When the isolated neutral Si–Nb diatomic system (lowest electronic state found, spin-unrestricted) is calculated with scalar-relativistic r2SCAN, the net number of unpaired spins (1.1 Å apart) is 3, the net number of unpaired spins (1.2 Å apart) is 3, the net number of unpaired spins (1.3 Å apart) is 3, the net number of unpaired spins (1.4 Å apart) is 3, the net number of unpaired spins (1.5 Å apart) is 3 and the net number of unpaired spins (1.6 Å apart) is 3. When an isolated pair of neutral Zn and Cd atoms (lowest electronic state found, spin-unrestricted) is calculated with scalar-relativistic LDA (remark: unlike r2SCAN's), the net number of unpaired spins (1.4 Å apart) is 0.00. When the isolated neutral Ca–Re diatomic system (lowest electronic state found, spin-unrestricted) is calculated with scalar-relativistic CCSD(T) (remark: unlike r2SCAN's), the net number of unpaired spins (2.4 Å apart) is 5. When the isolated neutral C–Sr diatomic system (lowest electronic state found, spin-unrestricted) is calculated with scalar-relativistic r2SCAN (remark: spin-contaminated, so the true ground state's may differ), the net number of unpaired spins (0.4 Å apart) is 0.00. We ran scalar-relativistic Hartree-Fock on the isolated neutral V–Sr diatomic system (lowest electronic state found, spin-unrestricted) (remark: unlike r2SCAN's) and found that its net number of unpaired spins (0.3 Å apart) is 5, its net number of unpaired spins (1.2 Å apart) is 5, its net number of unpaired spins (1.3 Å apart) is 5, its net number of unpaired spins (1.4 Å apart) is 5, its net number of unpaired spins (1.5 Å apart) is 5 and its net number of unpaired spins (2.6 Å apart) is 3. When the isolated neutral Mg–Se diatomic system (lowest electronic state found, spin-unrestricted) is calculated with scalar-relativistic r2SCAN, the net number of unpaired spins (1.1 Å apart) is 0.00, the net number of unpaired spins (1.2 Å apart) is 0.00, the net number of unpaired spins (1.3 Å apart) is 0.00, the net number of unpaired spins (1.4 Å apart) is 0.00, the net number of unpaired spins (1.5 Å apart) is 0.00 and the net number of unpaired spins (1.6 Å apart) is 0.00. When the isolated neutral S–Bi diatomic system (lowest electronic state found, spin-unrestricted) is calculated with scalar-relativistic ωB97M-V (remark: unlike r2SCAN's), the net number of unpaired spins (0.6 Å apart) is 1. When the isolated neutral Pd–Re diatomic system (lowest electronic state found, spin-unrestricted) is calculated with scalar-relativistic r2SCAN, the net number of unpaired spins (1 Å apart) is 3, the net number of unpaired spins (1.2 Å apart) is 1, the net number of unpaired spins (1.3 Å apart) is 1, the net number of unpaired spins (1.4 Å apart) is 1, the net number of unpaired spins (1.5 Å apart) is 1 and the net number of unpaired spins (1.6 Å apart) is 3. We ran scalar-relativistic MP2 on the isolated neutral Fe–Ru diatomic system (lowest electronic state found, spin-unrestricted) (remark: less sure, as one determinant describes the pair poorly; unlike r2SCAN's) and found that its net number of unpaired spins (1.6 Å apart) is 0.00. We ran scalar-relativistic r2SCAN on an isolated pair of neutral Sc and Tl atoms (lowest electronic state found, spin-unrestricted) (remark: spin-contaminated, so the true ground state's may differ) and found that its net number of unpaired spins (2.2 Å apart) is 2, its net number of unpaired spins (2.4 Å apart) is 2 and its net number of unpaired spins (2.6 Å apart) is 2. When the isolated neutral Mn–W diatomic system (lowest electronic state found, spin-unrestricted) is calculated with scalar-relativistic r2SCAN (remark: spin-contaminated, so the true ground state's may differ), the net number of unpaired spins (1.8 Å apart) is 1 and the net number of unpaired spins (2 Å apart) is 1. We ran scalar-relativistic PBE0 on the Pd + Pd system (two neutral atoms in free space) (lowest electronic state found, spin-unrestricted) (remark: unlike r2SCAN's) and found that its net number of unpaired spins (0.8 Å apart) is 2 and its net number of unpaired spins (1.4 Å apart) is 0.00. When the isolated neutral Cl–W diatomic system (lowest electronic state found, spin-unrestricted) is calculated with scalar-relativistic Hartree-Fock (remark: unlike r2SCAN's), the net number of unpaired spins (1.4 Å apart) is 3 and the net number of unpaired spins (1.6 Å apart) is 5. When an isolated pair of neutral Co and Re atoms (lowest electronic state found, spin-unrestricted) is calculated with scalar-relativistic CCSD(T) (remark: unlike r2SCAN's), the net number of unpaired spins (1.5 Å apart) is 2 and the net number of unpaired spins (1.8 Å apart) is 6. We ran scalar-relativistic Hartree-Fock on the isolated neutral Cl–Fe diatomic system (lowest electronic state found, spin-unrestricted) (remark: unlike r2SCAN's) and found that its net number of unpaired spins (1.5 Å apart) is 5, its net number of unpaired spins (1.6 Å apart) is 5 and its net number of unpaired spins (1.8 Å apart) is 5. We ran scalar-relativistic LDA on the isolated neutral Cu–Sn diatomic system (lowest electronic state found, spin-unrestricted) (remark: unlike r2SCAN's) and found that its net number of unpaired spins (1.5 Å apart) is 1. When the isolated neutral K–Y diatomic system (lowest electronic state found, spin-unrestricted) is calculated with scalar-relativistic r2SCAN, the net number of unpaired spins (0.6 Å apart) is 2, the net number of unpaired spins (0.7 Å apart) is 2, the net number of unpaired spins (0.8 Å apart) is 2, the net number of unpaired spins (0.9 Å apart) is 2, the net number of unpaired spins (1 Å apart) is 2 and the net number of unpaired spins (1.1 Å apart) is 4. When the isolated neutral Cs–Re diatomic system (lowest electronic state found, spin-unrestricted) is calculated with scalar-relativistic r2SCAN, the net number of unpaired spins (1 Å apart) is 0.00, the net number of unpaired spins (1.1 Å apart) is 0.00, the net number of unpaired spins (1.2 Å apart) is 2, the net number of unpaired spins (1.3 Å apart) is 2, the net number of unpaired spins (1.4 Å apart) is 2 and the net number of unpaired spins (1.5 Å apart) is 2. When the isolated neutral C–Ga diatomic system (lowest electronic state found, spin-unrestricted) is calculated with scalar-relativistic r2SCAN, the net number of unpaired spins (0.9 Å apart) is 1, the net number of unpaired spins (1 Å apart) is 1, the net number of unpaired spins (1.1 Å apart) is 1, the net number of unpaired spins (1.2 Å apart) is 1, the net number of unpaired spins (1.3 Å apart) is 1 and the net number of unpaired spins (1.4 Å apart) is 1. When the isolated neutral Rh–In diatomic system (lowest electronic state found, spin-unrestricted) is calculated with scalar-relativistic r2SCAN, the net number of unpaired spins (0.9 Å apart) is 0.00, the net number of unpaired spins (1 Å apart) is 2, the net number of unpaired spins (1.1 Å apart) is 2, the net number of unpaired spins (1.2 Å apart) is 2, the net number of unpaired spins (1.3 Å apart) is 0.00 and the net number of unpaired spins (1.4 Å apart) is 0.00. We ran scalar-relativistic MP2 on the isolated neutral Ti–As diatomic system (lowest electronic state found, spin-unrestricted) (remark: less sure, as one determinant describes the pair poorly; unlike r2SCAN's) and found that its net number of unpaired spins (1.6 Å apart) is 1. When an isolated pair of neutral Ba and Ta atoms (lowest electronic state found, spin-unrestricted) is calculated with scalar-relativistic Hartree-Fock (remark: unlike r2SCAN's), the net number of unpaired spins (1.6 Å apart) is 5, the net number of unpaired spins (1.8 Å apart) is 5 and the net number of unpaired spins (2.6 Å apart) is 7. We ran scalar-relativistic PBE0 on the isolated neutral S–Zr diatomic system (lowest electronic state found, spin-unrestricted) (remark: unlike r2SCAN's) and found that its net number of unpaired spins (1.1 Å apart) is 2, its net number of unpaired spins (1.2 Å apart) is 2, its net number of unpaired spins (1.3 Å apart) is 2, its net number of unpaired spins (1.4 Å apart) is 0.00, its net number of unpaired spins (1.5 Å apart) is 0.00 and its net number of unpaired spins (1.6 Å apart) is 0.00. We ran scalar-relativistic r2SCAN on the isolated neutral Ti–Hg diatomic system (lowest electronic state found, spin-unrestricted) and found that its net number of unpaired spins (0.3 Å apart) is 2, its net number of unpaired spins (0.35 Å apart) is 2, its net number of unpaired spins (0.4 Å apart) is 2, its net number of unpaired spins (0.45 Å apart) is 2, its net number of unpaired spins (0.5 Å apart) is 2 and its net number of unpaired spins (0.6 Å apart) is 4.